- thermal ALD of Rh on Rh(111) from alternating pulses of (η5-C5H5)Rh(CO)2 and O3, doses: 10 Pa for 2 s then 100 Pa for 10 s, with 5 s purges: a mean-field microkinetic model on r²SCAN+rVV10//rev-vdW-DF2 (worse than guessing on published processes) (remark: this model missed its lab check; the model has no sink for the precursor's carbon, so any that stays limits growth; the slab's lower magnetic state isn't used; no growth of Rh, with solid RhO2 favoured; that may be false, as this functional puts deposition too far uphill) net Rh growth per cycle (100 °C) 0.00 atoms/nm²